Calculated properties

When Pt3Te8 (No. 148) is calculated with r²SCAN+rVV10, the ε2^inter(3 eV) is 15 and the ε2^inter(5 eV) is 5.4.

When Ho4RhCd (No. 216) is calculated with r2SCAN, the ε2^inter(0.5 eV) is 71, the ε2^inter(0.75 eV) is 43, the ε2^inter(1 eV) is 36, the ε2^inter(1.25 eV) is 34, the ε2^inter(1.5 eV) is 22 and the ε2^inter(2 eV) is 19.

When Hf4Zn (I4/mmm) is calculated with r2SCAN, the ε2^inter(0.5 eV) is 47, the ε2^inter(0.75 eV) is 40, the ε2^inter(1 eV) is 38, the ε2^inter(1.25 eV) is 30, the ε2^inter(1.5 eV) is 24 and the ε2^inter(2 eV) is 17.

When CrB-type YGe is calculated with r2SCAN, the ε2^inter(0.5 eV) is 8.2, the ε2^inter(0.75 eV) is 20, the ε2^inter(1 eV) is 24, the ε2^inter(1.25 eV) is 16, the ε2^inter(1.5 eV) is 14 and the ε2^inter(2 eV) is 12.